RPBE//rev-vdW-DF2 gives the surface reaction Ru(acac)3(ads) → Ru(acac)2(ads) + acac(ads) on Ru(101̄5) at an initial B coverage of 10.6 nm⁻² (1.69 nm² cell, acac: acetylacetonate) (remark: the surface itself rearranges; the search may have missed a lower arrangement of the layer; DFT didn't follow the whole path) a transition-state level on the energy profile, with the gas-phase reactant as zero of 0.71 eV.

optB88-vdW//rev-vdW-DF2 gives the reaction MoO2Cl2* → MoOCl2* + O* on Mo(321) precovered with 5.4 Al per nm² (1.11 nm² cell) (remark: the same calculation in rev-vdW-DF2 missed its lab check on clean surfaces' barriers) a transition-state level on the energy profile, with the gas-phase reactant as zero of -4.96 eV and an ETS(covered) − ETS(clean), both relative to the gas phase of 0.85 eV.